Calculated properties

With TASK, we obtain for In on As's site near the interface of HfO2 on In-terminated InAs(001) (1.1 Å into the InAs from interface 2, the lower cation-terminated (001) face of InAs against HfO2, at a site bonded to 4 In) (remark: one site in one model; one charge is only metastable; the same calculation in HSE06 missed its lab check) an energy of the -1/-2 transition level relative to the valence-band edge of InAs of 0.72 eV.
With HISS, we obtain for an As vacancy with added F near the interface of Al2O3 on In-terminated InAs(001) (2.0 Å into the InAs from interface 1, the upper cation-terminated (001) face of InAs against Al2O3) (remark: one site in one model; one charge is only metastable; includes a wider rearrangement of the stack; its depth differs with its charge; the same calculation in HSE06 missed its lab check) an energy of the +2/+1 transition level relative to the valence-band edge of InAs of 0.83 eV, an energy of the +2/0 transition level relative to the valence-band edge of InAs of 0.80 eV and an energy of the +1/0 transition level relative to the valence-band edge of InAs of 0.78 eV.